[r2SCAN+rVV10] Tl₄USe₄ (space group C2/m, no. 12): formation enthalpy = -0.85 eV per atom
[r2SCAN+rVV10] Sc₂SbTe (space group P4/mmm, no. 123): electron occupation of the 3d subshell per scandium atom = 1.9, occupied Sc 3d band centre relative to EF = -2.86 eV, electron occupation of the 5s subshell per antimony atom = 1.6, occupied Sb 5s band centre relative to EF = -10.03 eV, electron occupation of the 5p subshell per antimony atom = 4.1, occupied Sb 5p band centre relative to EF = -3.08 eV
[r2SCAN+U] SrBiFeTiO₆ (space group R3, no. 146): energy above the convex hull = 21 meV atom⁻¹, crystallographic density Dx = 6.65 g cm⁻³, SOC-corrected formation energy = -2.431 eV per atom
[r²SCAN] Ba₂Ca₆Rh (space group Fm3̄m, no. 225): PDOS(EF) of barium 5d orbitals per eV per atom of Ba = 1.66, PDOS(EF) of calcium 3d orbitals per eV per atom of Ca = 0.60, PDOS(EF) of rhodium 4d orbitals per eV per atom of Rh = 0.090
[HSE06] Cs2GeS4 (space group C2/m): calculated band gap = 3.42 eV
[r²SCAN] Hf₂Al₃Si₂ (space group C2/m, no. 12): mean ε2 over 800–2500 nm (interband only, no Drude term) = 43
[r²SCAN] MgIrAs (space group P6̄2m, no. 189): formation enthalpy = -0.48 eV per atom
[r2SCAN+U] vanadium dioxide(M2): electron DOS mass mde = 0.78 m_e, 300 K effective density of conduction-band states NC = 1.7e+19 cm⁻³, gap to the next-higher conduction band in the same spin channel = 0.08 eV, opposite-spin CB edge relative to the overall CB minimum = 0.93 eV, hole mass = 3.0 m_e, DOS effective mass m*_DOS (holes) = 4.7 m_e